Computed values

4H-CSi, B–Mg defect pair (B_Si–Mg_Si), on the quasi-cubic site of Si and the quasi-cubic site of Si, net spin 2 μB at charge -1 and 1 μB at charge -2 by r2SCAN (remark: the spin is unsure) -> generalized coordinate change ΔQ, charge states -1/-2 0.62 amu^½ Å, largest single-atom relaxation between charge states -1 and -2 0.05 angstrom
parallel-stacked CdI2-type ZnBr2-on-ZrS2 bilayer, AbC AbC, sites lettered from the bottom, anions in capitals, strained to a common lattice by LDA (remark: not checked against measurements) -> valence band maximum with respect to the top-surface vacuum level -6.415 eV, CBM energy referenced to the top-surface vacuum level -5.415 eV
AlN(10-10) slab with each top Al terminated by a single OH and each top N by a single H, Al atom (bonded to 3 Cl, and to O of the surface) of intact adsorbed AlCl3, coverage 1.08 per nm² by PBEsol ΔSCF on r²SCAN+rVV10 geometries (remark: its lab check passed, but had no case like this; the surface is metastable, as it has a lower form; its calibration, in a metal, may not carry over; a bond of the surface opens) -> E_B(Al 2p3/2) (adsorbate-free surface E_vac = 0, calibrated to one experimental line) 78.76 eV
wet-etch step in which aqueous H2O2 breaks the Y-O bond of the Y2O3 cluster model YF2(H2O)-OY(OH)2(H2O) while keeping its own O-O bond, 3 further explicit waters, etchant at 1 mol/L, a path on which the metal first binds the new group by r²SCAN-D4/SMD//B3LYP-D4 (remark: this method missed its lab check; the change with temperature is unreliable; the metal has fewer neighbors than in many solids, so may react far more easily than its film; the metal may hold too few waters; ωB97M-V's barriers on metals are below measured ones; forms with a further bridge, which can be much lower, were left out) -> log₁₀(k_TST/s⁻¹) per bond (80 °C, [etchant] = 1 M) 7.2
rhombohedral AlLaO3, Fe dopant on an Al site (Fe_Al), net spin 4 μB at charge +1 and 5 μB at charge 0 by r2SCAN (remark: the carrier changes its orbital on the way; such barriers missed their lab check, and real ones can be far lower) -> Marcus electron-capture barrier, q = +1 1.43 eV, hole capture barrier from Marcus theory (initial charge state 0) 0.00 eV
Si(110):H (1 H per top Si), etch step (*Si)(*SiH)Si(OH)2 + HF(g) → (*SiH)SiF(OH)2 + *SiH (HF breaking the Si-Si back bond; once the site has reacted with 1 H2O), 1.25 nm² cell by transition-state theory on HSE06-D3(BJ)//r²SCAN+rVV10 with a CCSD(T) cluster correction (remark: r2SCAN+rVV10 missed its lab check on barriers) -> log10 of the reaction rate per free site in s⁻¹ from the gas phase at 1 Torr and 25 °C -19.0, log10 of the reaction rate per free site in s⁻¹ from the gas phase at 1 Torr and 250 °C -9.5, log10 of the reaction rate per free site in s⁻¹ from the gas phase at 1 Torr and 600 °C -4.3, log10 of the forward rate constant (s⁻¹) at 25 °C, starting from the adsorbed reactant -16.0, log10 of the forward rate constant (s⁻¹) at 250 °C, starting from the adsorbed reactant -3.5, log10 of the forward rate constant (s⁻¹) at 600 °C, starting from the adsorbed reactant 3.2
OH-terminated α-Al2O3(0001) with 15.3 bridging OH nm⁻², loss peak (mostly the O-H stretch of OH bonded to two Al; the lower in wavenumber of 2 such) in the infrared difference spectrum (after less before, reacting groups only, field normal to the surface, 20 cm-1 line width) of the step O-H* + Ru(EtCp)2 → O-Ru(EtCp)* + EtCpH, 1.4 nm² cell by r²SCAN+rVV10 (remark: such values missed their lab check in r2SCAN+rVV10; the product may have lower forms) -> harmonic vibrational wavenumber ν̃ 3802 cm⁻¹
Si0.5Ge0.5(100)-p(2×2) (clean, asymmetric-dimer model), Si atom (in Cl5Si2; bonded to 2 Cl and Si, and to Ge of the surface) of reacted Si2Cl6 (split into Cl5Si2 (on Ge) and Cl (on Si)), coverage 0.82 per nm² by HSE06 ΔSCF on r²SCAN+rVV10 geometries (remark: its lab check passed, but had no case like this; one random arrangement of the alloy; other products may be lower) -> E_B(Si 2p3/2) (adsorbate-free surface E_vac = 0, calibrated to one experimental line) 106.76 eV, E_B(Si 2p3/2) − E_B(substrate Si 2p3/2) 2.53 eV